According to DFT (LDA), rock-salt HfN in Fm-3m (remark: doubtful) has an average electron speed at the Fermi level of 11.11 10⁵ m/s.
At the HSE06@PBE level, orthorhombic HgZn₂S₂Se in Imm2, #44 shows a calculated E_g of 1.54 eV.
According to HSE06@PBE, a freestanding sheet of BiSbS₃ has a calculated E_g of 1.20 eV.
According to MACE-MPA-0 (machine-learned potential), hexagonal TbGaAs in P-6m2, #187 has an average volume per atom of 21.2 A^3/atom.
At the PBE+U level, orthorhombic Cr₂Sb₂Ga₂O₉ in Pbam, #55 shows an average volume per atom of 13.4 A^3/atom.
At the DFT (PBEsol) level, hexagonal MnMoN₂ in P-6m2, #187 (under 12 GPa) shows a magnetization M of 0.00 Bohr magnetons per atom.
At the DFT (r2SCAN) level, tetragonal CaSrTi₂O₆ in P4/mmm, #123 (under 1.5 GPa) shows a (V − V_0)/V_0 of -0.768 %.
At the PBE+D3(BJ) level, HgZnSTe in P3m1 shows a calculated E_g of 0.00 eV.